Computed values

PBE+D3(BJ) predicts that Re2S3Se in P3m1 has a formation energy of -0.3 eV/atom.
PBE predicts that Ti8Si5Ge3 in Cm has a formation energy of -0.6 eV/atom.
r2SCAN gives a freestanding sheet of lutetium chloride (LuCl3) a calculated smallest direct gap of 5.888 eV.
MACE-MPA-0 (machine-learned potential) predicts that monoclinic BaAl2HfO6 in #11 has a shear modulus (Hill average) of 27.37 GPa and a Young's modulus (Hill average) of 72.71 GPa.